First-principles data

Task: estimate the PET-MAD-S 1.6+D3(BJ) (machine-learned potential) result for BiSeBr (P21/m).
Answer: lowest optical phonon at the zone centre (negative if imaginary) 30.71 cm⁻¹

Q: What does MACE-MPA-0+D3(BJ) (machine-learned potential) give for AlGaIn2As3P (Cm) (biaxially strained by +2% in the (001) plane)?
A: The lowest optical phonon at the zone centre (negative if imaginary) is 54.69 cm⁻¹.

Task: estimate the HSE06 hybrid DFT result for GaInS2Se (Cm).
Answer: lowest optical phonon at the zone centre (negative if imaginary) 38.34 cm⁻¹

Q: What does r2SCAN meta-GGA give for Ca2NH (P-3m1)?
A: The lowest optical phonon at the zone centre (negative if imaginary) is 181.3 cm⁻¹.

Task: estimate the HSE06 hybrid DFT result for CsKNa2Te2 (P4mm) (+1.2% biaxial strain in the (110) plane).
Answer: lowest optical phonon at the zone centre (negative if imaginary) 47.67 cm⁻¹

Q: What does DFT (PBEsol) give for InZnCu (F-43m) (fixed PtZnIn cell)?
A: The lowest optical phonon at the zone centre (negative if imaginary) is 103.7 cm⁻¹, the electron-phonon coupling constant λ is 0.480 and the electrons' mean free path at 300 K is 12.81 nm.

Task: estimate the DFT (PBEsol) result for NiAuBi3 (P21/m).
Answer: lowest optical phonon at the zone centre (negative if imaginary) 30.57 cm⁻¹

Q: What does DFT (PBEsol) give for zinc-blende GaSb (+6.75% shear, axes [110] and [001])?
A: The lowest optical phonon at the zone centre (negative if imaginary) is 211.5 cm⁻¹.

Task: estimate the DFT-LDA result for MgYCu2 (Fm-3m).
Answer: lowest optical phonon at the zone centre (negative if imaginary) 84.64 cm⁻¹

Q: What does DFT (PBEsol) give for CuGeAs2 (I-42d)?
A: The lowest optical phonon at the zone centre (negative if imaginary) is 68.14 cm⁻¹.

Q: What does SevenNet-l3i5 (machine-learned potential) give for VGe2 (P6_222)?
A: The lowest optical phonon at the zone centre (negative if imaginary) is 94.71 cm⁻¹.

Task: estimate the r2SCAN meta-GGA result for Sn4Ge7Si (P3m1) (biaxially strained by -2% in the (0001) plane).
Answer: lowest optical phonon at the zone centre (negative if imaginary) 27.32 cm⁻¹

Task: estimate the r2SCAN+D3(BJ) result for AsSeF (P2_1/m).
Answer: lowest optical phonon at the zone centre (negative if imaginary) 53.47 cm⁻¹

Task: estimate the DFT (PBEsol) result for Ag3Ni2 (R-3m).
Answer: lowest optical phonon at the zone centre (negative if imaginary) 54.99 cm⁻¹

Task: estimate the r2SCAN meta-GGA result for GaCo2Fe (Fm-3m) (biaxially strained by +0.8% in the (001) plane).
Answer: lowest optical phonon at the zone centre (negative if imaginary) 219.8 cm⁻¹

Q: What does r2SCAN meta-GGA give for Cu4FeS4 (I-42m) (uniaxial strain ∥ [001]: +1%)?
A: The lowest optical phonon at the zone centre (negative if imaginary) is 84.54 cm⁻¹.

Q: What does r2SCAN meta-GGA give for HgNiRhCd (F-43m)?
A: The lowest optical phonon at the zone centre (negative if imaginary) is 129.5 cm⁻¹.

Task: estimate the DFT (PBEsol) result for BiAlZn2O6 (R3).
Answer: lowest optical phonon at the zone centre (negative if imaginary) 118.8 cm⁻¹

Task: estimate the MACE-MPA-0 (machine-learned potential) result for ScGaLi2O4 (P2/m).
Answer: lowest optical phonon at the zone centre (negative if imaginary) 116.7 cm⁻¹

Task: estimate the Stillinger-Weber (force field) result for Hg2Cd3Se5 (R3m).
Answer: lowest optical phonon at the zone centre (negative if imaginary) 32.66 cm⁻¹

Q: What does PET-OMAD-S (machine-learned potential) give for ZnCd2S2Te (P3m1)?
A: The lowest optical phonon at the zone centre (negative if imaginary) is 33.08 cm⁻¹.

Q: What does r2SCAN meta-GGA give for TiRb2Cl4Br2 (I4/mmm) (+2.4% biaxial strain in (001), no Poisson relaxation)?
A: The lowest optical phonon at the zone centre (negative if imaginary) is 17.14 cm⁻¹.

Task: estimate the HSE06 hybrid DFT result for In2BNAs2 (P3m1).
Answer: lowest optical phonon at the zone centre (negative if imaginary) 37.33 cm⁻¹

Task: estimate the PET-OMAD-S (machine-learned potential) result for BiIrZr (F-43m).
Answer: lowest optical phonon at the zone centre (negative if imaginary) 142.3 cm⁻¹, mean lattice thermal conductivity at 300 K 10.81 W/(m K) and mean lattice thermal conductivity at 300 K with a single isotope of each element 10.88 W/(m K)

Q: What does DFT (PBEsol) give for AlNi2Y (P6_3/mmc)?
A: The lowest optical phonon at the zone centre (negative if imaginary) is 89.30 cm⁻¹, the resistivity from phonons at 300 K (in the basal plane) is 11.47 μΩ cm, the resistivity from phonons at 300 K (along c) is 22.77 μΩ cm, the electron-phonon coupling constant λ is 0.289 and the electrons' mean free path at 300 K is 8.464 nm.

Q: What does PET-OMat-S (machine-learned potential) give for BeHgZnSe3 (Imm2)?
A: The lowest optical phonon at the zone centre (negative if imaginary) is 27.61 cm⁻¹.

Task: estimate the DFT (PBEsol) result for HfPbK2Te4 (P2/m) (at 0.5 GPa).
Answer: lowest optical phonon at the zone centre (negative if imaginary) 34.94 cm⁻¹

Q: What does WC give for beta-PtO2 (Pnnm) (-3% uniaxial strain along [001])?
A: The lowest optical phonon at the zone centre (negative if imaginary) is 177.7 cm⁻¹.

Task: estimate the HSE06+D3(BJ) result for orthorhombic CuTe (+4.5% biaxial strain in (001), no Poisson relaxation).
Answer: lowest optical phonon at the zone centre (negative if imaginary) 71.35 cm⁻¹

Task: estimate the PET-OMat-S (machine-learned potential) result for Al2CuNi (Fm-3m).
Answer: lowest optical phonon at the zone centre (negative if imaginary) 142.8 cm⁻¹

Task: estimate the r2SCAN+D3(BJ) result for Ti2SnTe6 (P-31m).
Answer: lowest optical phonon at the zone centre (negative if imaginary) 38.91 cm⁻¹

Q: What does HSE06 hybrid DFT give for SnNi5Sb (P4/mmm)?
A: The lowest optical phonon at the zone centre (negative if imaginary) is 108.1 cm⁻¹.